compound	space group	theory	result
Ag2MgGeS4	I-4, No. 82	ensemble Monte Carlo (on r2SCAN's valleys corrected by HSE06)	electron drift velocity reduction from E_peak to 2E_peak 27 %; peak drift velocity vp of electrons 1.57 10⁷ cm/s; field required for 90% of maximum electron velocity 52 kV/cm; Monte Carlo electron mobility along the field 390 cm² V⁻¹ s⁻¹; electric field at peak electron drift velocity 72 kV/cm; mean electron energy ⟨E⟩ (F = 100 kV/cm) 0.352 eV
AgZn2GaS4	I-42m, No. 121	ensemble Monte Carlo (on r2SCAN's valleys corrected by HSE06)	electron drift velocity reduction from E_peak to 2E_peak 35 %; peak drift velocity vp of electrons 1.90 10⁷ cm/s; field required for 90% of maximum electron velocity 47 kV/cm; Monte Carlo electron mobility along the field 580 cm² V⁻¹ s⁻¹; electric field at peak electron drift velocity 63 kV/cm; mean electron energy ⟨E⟩ (F = 100 kV/cm) 0.797 eV
Zn2TaN3	Cmc21, No. 36	ensemble Monte Carlo (on r2SCAN's valleys corrected by HSE06)	electron drift velocity reduction from E_peak to 2E_peak 7 %; peak drift velocity vp of electrons 1.27 10⁷ cm/s; field required for 90% of maximum electron velocity 270 kV/cm; Monte Carlo electron mobility along the field 130 cm² V⁻¹ s⁻¹; mean electron energy ⟨E⟩ (F = 300 kV/cm) 0.099 eV; average electron velocity over the first 50 nm at 300 kV/cm 1.17 10⁷ cm/s
Ba2ZnAs2	Ibam	ensemble Monte Carlo (on r2SCAN's valleys corrected by HSE06)	electron drift velocity reduction from E_peak to 2E_peak 24 %; peak drift velocity vp of electrons 0.47 10⁷ cm/s; field required for 90% of maximum electron velocity 99 kV/cm; Monte Carlo electron mobility along the field 51 cm² V⁻¹ s⁻¹; electric field at peak electron drift velocity 140 kV/cm; mean electron energy ⟨E⟩ (F = 100 kV/cm) 0.121 eV